When the etch step CF4(g) → CF3 (on 1 Hf and 1 O) + F (on 2 Hf) (CF4 breaking its C-F bond) on bare m-HfO$_{2}$(001) surface (lateral cell area of 1.06 nm²) is calculated with r²SCAN+rVV10 (remark: the surface is metastable, as it has a lower form), the interatomic F-C distance in the activated complex (bond cleaved by the reaction) is 2.09 Å and the lower bound on the barrier's imaginary frequency along the reaction coordinate at the transition state is 276 1/cm.

We ran r²SCAN+rVV10 on the etch step CH3F(g) → CH3 (on 1 O) + F (on 2 Zn) (CH3F breaking its C-F bond) on ZnO(10$\bar{1}$0) (wurtzite, P6_3mc, clean surface) (periodic slab with a lateral area of 1.34 nm²) and found that its fluorine–carbon separation in the transition state for the bond that breaks is 2.04 Å and its lower limit for the imaginary reaction-coordinate frequency of the activated complex is 537 1/cm.